Calculated properties

C₁₀H₂Cl₄F₃NO₂ in P1̄, #2 by r2SCAN+rVV10 → hole effective mass at 9° from [101̄] 2.7 m0, hole effective mass at 21° from [11̄0] 16 m0, hole effective mass at 27° from [111] 26 m0
FeAs3O9 in Cc by r2SCAN+U → effective mass of holes at 8° to the a-axis 2.4 m0, b-axis hole effective mass 5.9 m0, hole effective mass at 8 degrees from the direction perpendicular to the ab plane 9.1 m0